Task: estimate the r2SCAN+rVV10 result for a single Al adatom at an A step (with a square microfacet), with Ta in every second site of its edge, of Al(111) (remark: a lower site may have been missed; the adatom is metastable, as it's lower once it enters or rearranges the surface; the added element's arrangement is assumed).
Answer: distance to the nearest Al atom (at the step's foot) 2.66 Å and magnitude of its Hirshfeld spin moment (at the step's foot) 0.00 μB

Q: What does r2SCAN+rVV10 give for one adsorbed F atom on the bare (110) surface of NiAl?
A: The distance to the nearest Al atom (at its lowest site) is 1.68 Å, the height above the clean surface's outermost atom (at its lowest site) is 1.92 Å, the Bader charge (at its lowest site) is -0.89 e and the magnitude of its Hirshfeld spin moment (at its lowest site) is 0.00 μB.